{"compound": "α-cristobalite SiO2(101) surface with 4.9 single silanol groups per nm²", "system": "band of the bend of OH bonded to Si (mixed with the bend of OH bonded to Mo; Mo-O stretch of O bonded to Mo; the higher in wavenumber of 2 such; one mode per cell) at the reacting site after the step O-MoOCl3* + H2O → O-MoOCl2(OH)* + HCl (earlier: MoOCl4 binds at O-H and loses Cl as HCl), 1.6 nm² cell", "method": "r2SCAN+rVV10", "remark": "the product may have lower forms", "share of the named motion in the band [%]": 24}